Simulation summary

Crystal & Symmetry & Method & Result & experiment \\
\hline
CuSe2Cl & P21/c & r2SCAN+rVV10 & density-of-states mass of the electrons 0.95 mₑ; electron mass in the lightest direction 0.65 mₑ; electron mass in the heaviest direction 1.96 mₑ; electrons' distance to the next band at their edge 0.50 eV; density-of-states mass of the holes 3.29 mₑ; hole mass in the lightest direction 0.99 mₑ & - \\
kesterite-type Cu2ZnGeSe4 & - & r2SCAN+rVV10 & density-of-states mass of the electrons 0.07 mₑ; electron mass in the lightest direction 0.08 mₑ; electron mass in the heaviest direction 0.09 mₑ; electrons' distance to the next band at their edge 1.53 eV; density-of-states mass of the holes 0.79 mₑ; hole mass in the lightest direction 0.50 mₑ & - \\
Rb2Pd3Se4 (rubidium palladium selenide) & Fmmm & r2SCAN+rVV10 & density-of-states mass of the electrons 1.44 mₑ; electron mass in the lightest direction 0.50 mₑ; electron mass in the heaviest direction 1.63 mₑ; electrons' distance to the next band at their edge 0.71 eV; density-of-states mass of the holes 2.50 mₑ; hole mass in the lightest direction 1.05 mₑ & - \\
α-SnSe & Pnma & r2SCAN+rVV10 & density-of-states mass of the electrons 0.43 mₑ; electron mass in the lightest direction 0.17 mₑ; electron mass in the heaviest direction 0.50 mₑ; electrons' distance to the next band at their edge 0.82 eV; density-of-states mass of the holes 1.05 mₑ; hole mass in the lightest direction 0.24 mₑ & hole mass 0.15 m_e (orthorhombic, distorted NaCl) \\
SnAsPS & Pmn2_1 & r2SCAN+rVV10 & density-of-states mass of the electrons 0.70 mₑ; electron mass in the lightest direction 0.21 mₑ; electron mass in the heaviest direction 0.37 mₑ; electrons' distance to the next band at their edge 0.56 eV; density-of-states mass of the holes 0.87 mₑ; hole mass in the lightest direction 0.24 mₑ & - \\
RbPbBr3 (rubidium lead bromide) & P4/mbm & r2SCAN+rVV10 & density-of-states mass of the electrons 0.50 mₑ; electron mass in the lightest direction 0.10 mₑ; electron mass in the heaviest direction 1.18 mₑ; electrons' distance to the next band at their edge 0.34 eV; density-of-states mass of the holes 0.27 mₑ; hole mass in the lightest direction 0.21 mₑ & - \\
PbHfS3 (lead hafnium sulfide) & Pnma & r2SCAN+rVV10 & density-of-states mass of the electrons 1.62 mₑ; electron mass in the lightest direction 0.28 mₑ; electron mass in the heaviest direction 8.17 mₑ; electrons' distance to the next band at their edge 0.07 eV; density-of-states mass of the holes 1.49 mₑ; hole mass in the lightest direction 0.74 mₑ & - \\
BaCdO2 & Pnma & r2SCAN & density-of-states mass of the electrons 0.33 mₑ; electron mass in the lightest direction 0.332 mₑ; electron mass in the heaviest direction 0.348 mₑ; electrons' distance to the next band at their edge 1.74 eV; density-of-states mass of the holes 3.944 mₑ; hole mass in the lightest direction 0.734 mₑ & - \\
SrMg2N2 (strontium magnesium nitride) & P-3m1 & r2SCAN & density-of-states mass of the electrons 0.52 mₑ; electron mass in the lightest direction 0.36 mₑ; electron mass in the heaviest direction 0.49 mₑ; electrons' distance to the next band at their edge 2.22 eV; density-of-states mass of the holes 3.65 mₑ; hole mass in the lightest direction 1.26 mₑ & - \\
CaGa2As2 (calcium gallium arsenide) & R-3m & r2SCAN+rVV10 & density-of-states mass of the electrons 0.51 mₑ; electron mass in the lightest direction 0.21 mₑ; electron mass in the heaviest direction 0.25 mₑ; electrons' distance to the next band at their edge 0.53 eV; density-of-states mass of the holes 0.15 mₑ; hole mass in the lightest direction 0.05 mₑ & - \\
HfSn2O4 (hafnium tin oxide) & P2_1/c & r2SCAN & density-of-states mass of the electrons 0.92 mₑ; electron mass in the lightest direction 0.28 mₑ; electron mass in the heaviest direction 1.98 mₑ; electrons' distance to the next band at their edge 1.34 eV; density-of-states mass of the holes 1.30 mₑ; hole mass in the lightest direction 0.48 mₑ & - \\
SbOI & P4/nmm & r2SCAN & density-of-states mass of the electrons 0.79 mₑ; electron mass in the lightest direction 0.20 mₑ; electron mass in the heaviest direction 19.89 mₑ; electrons' distance to the next band at their edge 0.86 eV; density-of-states mass of the holes 5.10 mₑ; hole mass in the lightest direction 0.56 mₑ & - \\
NaZn3GaO5 (sodium zinc gallium oxide) & P1 & r2SCAN & density-of-states mass of the electrons 0.27 mₑ; electron mass in the lightest direction 0.27 mₑ; electron mass in the heaviest direction 0.28 mₑ; electrons' distance to the next band at their edge 5.00 eV; density-of-states mass of the holes 3.80 mₑ; hole mass in the lightest direction 1.81 mₑ & - \\
Y(OH)2Br & P2_1/m & r2SCAN & density-of-states mass of the electrons 1.28 mₑ; electron mass in the lightest direction 0.88 mₑ; electron mass in the heaviest direction 2.51 mₑ; electrons' distance to the next band at their edge 0.77 eV; density-of-states mass of the holes 2.56 mₑ; hole mass in the lightest direction 0.69 mₑ & - \\
LaCdAsI2 & R3m & r2SCAN+rVV10 & density-of-states mass of the electrons 3.33 mₑ; electron mass in the lightest direction 1.11 mₑ; electron mass in the heaviest direction 1.99 mₑ; electrons' distance to the next band at their edge 0.80 eV; density-of-states mass of the holes 4.29 mₑ; hole mass in the lightest direction 1.70 mₑ & - \\
CsSnCl3 (cesium tin chloride) & R-3c & r2SCAN+rVV10 & density-of-states mass of the electrons 0.39 mₑ; electron mass in the lightest direction 0.29 mₑ; electron mass in the heaviest direction 0.48 mₑ; electrons' distance to the next band at their edge 0.11 eV; density-of-states mass of the holes 0.12 mₑ; hole mass in the lightest direction 0.12 mₑ & - \\
BaYAgSe3 (barium yttrium silver selenide) & Cmcm & r2SCAN+rVV10 & density-of-states mass of the electrons 0.74 mₑ; electron mass in the lightest direction 0.40 mₑ; electron mass in the heaviest direction 1.10 mₑ; electrons' distance to the next band at their edge 0.55 eV; density-of-states mass of the holes 0.71 mₑ; hole mass in the lightest direction 0.38 mₑ & - \\
CaZn2O3 (calcium zinc oxide) & Cmc2_1 & r2SCAN & density-of-states mass of the electrons 0.339 mₑ; electron mass in the lightest direction 0.34 mₑ; electron mass in the heaviest direction 0.351 mₑ; electrons' distance to the next band at their edge 3.20 eV; density-of-states mass of the holes 2.872 mₑ; hole mass in the lightest direction 1.373 mₑ & - \\
InZrS3Cl & P2_1/m & r2SCAN+rVV10 & density-of-states mass of the electrons 1.24 mₑ; electron mass in the lightest direction 0.29 mₑ; electrons' distance to the next band at their edge 0.41 eV; density-of-states mass of the holes 1.85 mₑ; hole mass in the lightest direction 0.34 mₑ; hole mass in the heaviest direction 6.79 mₑ & - \\
SbSeBr & P3m1 & r2SCAN+rVV10 & density-of-states mass of the electrons 0.40 mₑ; electron mass in the lightest direction 0.29 mₑ; electron mass in the heaviest direction 0.90 mₑ; electrons' distance to the next band at their edge 1.02 eV; density-of-states mass of the holes 1.99 mₑ; hole mass in the lightest direction 0.61 mₑ & - \\
CaNb2O4 (calcium niobium oxide) & Pbcm & r2SCAN & density-of-states mass of the electrons 1.82 mₑ; electron mass in the lightest direction 0.88 mₑ; electron mass in the heaviest direction 2.55 mₑ; electrons' distance to the next band at their edge 0.36 eV; density-of-states mass of the holes 0.74 mₑ; hole mass in the lightest direction 0.58 mₑ & - \\
perovskite BaZrS3 & Pnma & r2SCAN+rVV10 & density-of-states mass of the electrons 0.52 mₑ; electron mass in the lightest direction 0.26 mₑ; electron mass in the heaviest direction 0.58 mₑ; electrons' distance to the next band at their edge 0.07 eV; density-of-states mass of the holes 3.36 mₑ; hole mass in the lightest direction 1.52 mₑ & - \\
BiTaO4 (bismuth tantalum oxide) & C2/c & r2SCAN & density-of-states mass of the electrons 2.52 mₑ; electron mass in the lightest direction 0.92 mₑ; electron mass in the heaviest direction 2.48 mₑ; electrons' distance to the next band at their edge 0.23 eV; density-of-states mass of the holes 1.48 mₑ; hole mass in the lightest direction 0.56 mₑ & - \\
Ba3Mn2Cd4Sb6 (barium manganese cadmium antimonide) & I4/mmm & r2SCAN+rVV10 & density-of-states mass of the electrons 0.43 mₑ; electron mass in the lightest direction 0.17 mₑ; electron mass in the heaviest direction 14.6 mₑ; electrons' distance to the next band at their edge 0.19 eV; density-of-states mass of the holes 1.75 mₑ; hole mass in the lightest direction 0.24 mₑ & - \\